DFT results

* Sc₂F₃Br₃ (space group R3): PBE0+D3(BJ) calculated smallest direct gap 5.408 eV